crystal	space group	system	method	remark	result
the reaction CH3NHCH* → CH3NHC* + H* on Co(0001)	-	-	rev-vdW-DF2	-	C-H bond length in the transition state (breaking bond) 1.44 Å; abs(ν_imag) at the TS, rigid slab 522 cm⁻¹; net adsorbate charge at the transition state from Bader analysis -0.26 e; ZPVE correction to the forward barrier height -0.12 eV
amorphous 3:1:2 indium-gallium-zinc oxide	-	O atom (bonded to 2 In and 1 Zn; 3.81 Å from the defect) at an O vacancy (charge +2; the missing O was bonded to 2 In and 2 Zn; nearest metals Zn at 2.1 Å, In at 2.4 Å, In at 2.5 Å, Zn at 2.5 Å and In at 3.2 Å)	LAK on r²SCAN geometries	such values missed their lab check; a learned potential made the glass; the sign means little, as η is near 1	C_Q(¹⁷O) -3.18 MHz
amorphous In-Zn-O with In:Zn = 1:5	-	In atom (bonded to 5 O; 3.42 Å from the defect) at an O vacancy holding one H (charge -1; as H on metal; the missing O was bonded to 4 Zn; nearest metals Zn at 1.8 Å, Zn at 1.9 Å, Zn at 2.1 Å, Zn at 2.7 Å and Zn at 3.1 Å)	DFT (r2SCAN)	such values missed their lab check, which had only other elements; a learned potential made the glass; it may ionize in a larger cell; metals trap two of the electrons, and in HSE06 such forms are almost never as stable as charge +1	C_Q(¹¹⁵In) 178 MHz; EFG asymmetry parameter η 0.81
interstitial F at the Σ5 (310)[001] symmetric tilt grain boundary in L12 Al3Sc	-	one solute atom per 1.06 nm²	DFT (r2SCAN)	not checked against measurements	E_seg at the most stable site, relative to a bulk Al₃Sc interstitial site (negative = bound) -1.47 eV
reaction Si2* → 2 Si* on Ni/Si-terminated NiSi(111)	-	-	harmonic transition-state theory on RPBE//rev-vdW-DF2	an adsorbate's atoms are at most weakly bonded to each other; the barrier may be far too high, as the path may not begin at the reactant's lowest pose	log10 k_f(200 °C) in s⁻¹ 5.2; log10 k_f(300 °C) in s⁻¹ 6.5; log10 k_f(400 °C) in s⁻¹ 7.4
formation of the MoCl₄⁺/O⁻ ion pair in electron collisions with free MoOCl₄ molecules	-	-	B2GP-PLYP-D3(BJ)//ωB97X-D3(BJ)	not checked against measurements	0 K thermochemical threshold energy 12.30 eV
TiN	Fm-3m	free-standing 0.48 nm diameter [100] nanowire, 8 atoms per repeat, as Ti4N4	DFT (r2SCAN)	-	g(E_F), electronic density of states per atom at the Fermi level 0.392 states/(eV atom)
gas-phase fragmentation of the IrF₃Cl⁻ anion to Cl⁻ and neutral IrF₃	-	-	ωB97M-V//ωB97X-D3(BJ)	not checked against measurements	ΔE of dissociation at 0 K 3.67 eV
bare WC(0001), ending in W versus methylated amorphous SiO2 (a model of SiOCH), with 2.8 Si-CH3 and 1.4 OH per nm²	-	initial uptake of bis(ethylcyclopentadienyl)ruthenium with no inhibitor, precursor at 10 Pa	transition-state theory on rev-vdW-DF2//r²SCAN+rVV10 (no better than guessing on published processes)	this method missed its lab check on sticking probabilities; first steps on ideal surfaces, not a film's selectivity; one patch of a glass that a learned potential made; the limits are for a further step that takes 1 s or no time; the slab may have a lower form; this approach missed its lab check on selectivity; uptake on SiOCH may be too high; uptake on WC(0001) may be too high	lower bound on log₁₀(r_WC(0001)/r_SiOCH) at 150 °C 19.1; upper estimate of the log10 relative uptake rate, WC (0001) versus SiOCH, at 150 °C 22.0
transformation of Cl₂ plus GeH₂(GeH₃)₂ into GeH₂Cl(GeH₃) plus GeH₃Cl under aqueous conditions	-	un-ionized molecules at 1 M in pure water, without explicit solvation	DLPNO-CCSD(T)/CBS//B3LYP-D4 plus ωB97M-V/SMD solvation	checked against only a few measurements	ΔG at 25 °C -297.4 kJ mol⁻¹
amorphous InGaZnO₄ with 6.9 OH/nm²	-	band of the bend of OH bonded to Ga and In (the 3rd highest in wavenumber of 3 such; 2 modes per cell), 1.2 nm² per periodic cell	DFT-PBEsol	not checked against measurements; one small patch, and a learned potential made the glass; rough, from few k-points	absolute IR intensity A per cell (E ∥ surface, both directions summed) 250 km/mol
gas-phase NC₄H₈ elimination from TaCl₄(NC₄H₈)⁻ yielding TaCl₄⁻	-	ligand: pyrrolidino	ωB97M-V//ωB97X-D3(BJ)	not checked against measurements; a ground state's spin is unsure	ΔE of dissociation at 0 K 3.41 eV
surface reaction HI* + Cl* → HCl* + I* on the Cu(111) surface	-	-	optB88-vdW//rev-vdW-DF2	not checked against measurements	energy change of the surface reaction, each species adsorbed on its own -0.46 eV
the gas-phase dissociative ionization e⁻ + WF3Cl2 → WF3Cl⁺ + Cl + 2 e⁻	-	-	CCSD(T)//ωB97X-D3(BJ)	not checked against measurements	0 K thermochemical threshold energy 11.92 eV
gas-phase dissociative electron attachment e⁻ + SiH3(CH2Ph) → SiH3⁻ + CH2Ph	-	-	B2GP-PLYP-D3(BJ)//ωB97X-D3(BJ)	not checked against measurements; spin-contaminated	0 K thermochemical threshold energy 2.06 eV
Mo(CO)6 adsorbed on bare Ge(100), with buckled dimers (p(2×2))	-	coverage 0.78 per nm², intact	RPA@PBEsol//r²SCAN+rVV10	not checked against measurements; at best metastable, as a reacted form is lower in r2SCAN+rVV10	ΔE_ads (negative means binding) -0.42 eV